Si(100)-(2×1), with one Cl on each dimer atom, etch step (*Ge)2SiCl2 → the surface without it + SiCl2(g) (SiCl2 leaving; once the site has reacted with 1 Cl2; Ge in place of two of the site's Si neighbours), 1.18 nm² cell; transition-state theory on RPBE//r2SCAN+rVV10 (remark: r2SCAN+rVV10 missed its lab check on barriers; a lower path may exist; includes the strain of a crowded layer); log10 of the rate constant of crossing the barrier in s⁻¹ (25 °C) 11.8
otherwise H-covered Si(001)-2×1, reaction SiH2Cl2(g) → SiH2Cl* + Cl* (dissociative adsorption) at neighbouring atoms of two dimers in one row (bare Ge and bare Ge), 2.36 nm² cell; transition-state theory on HSE06-D3(BJ)//r2SCAN+rVV10 (remark: r2SCAN+rVV10 missed its lab check on barriers; a barrierless path may exist); log10 of the rate constant of crossing the barrier in s⁻¹ (from the adsorbed state, 800 °C) 11.1; log10 of the rate constant of crossing the barrier in s⁻¹ (from the adsorbed state, 1000 °C) 11.2
W(110) whose terrace holds 8.0 F atoms per nm², etch step *WO2 + *F → WO2F(g) (the W is an adatom, and takes F from the terrace), 1.13 nm² slab cell; transition-state theory on RPBE//r2SCAN+rVV10 (remark: not checked against measurements; a higher saddle may lie on the way; the products lie above the transition state); log10 of the rate constant of crossing the barrier in s⁻¹ (25 °C) -4.7; log10 of the rate constant of crossing the barrier in s⁻¹ (250 °C) 2.8; log10 of the rate constant of crossing the barrier in s⁻¹ (600 °C) 6.8
Ge(100)-(2×1), with one Br on each dimer atom, etch step (*Ge)2(*GeBr)GeBr → the surface without it + GeBr2(g) (GeBr2 leaving, with its neighbour's Br), 1.28 nm² cell; transition-state theory on RPBE//r2SCAN+rVV10 (remark: r2SCAN+rVV10 missed its lab check on barriers; for the first to leave a perfect terrace; the products lie above the transition state); log10 of the rate constant of crossing the barrier in s⁻¹ (25 °C) -16.8; log10 of the rate constant of crossing the barrier in s⁻¹ (250 °C) -3.2; log10 of the rate constant of crossing the barrier in s⁻¹ (600 °C) 4.1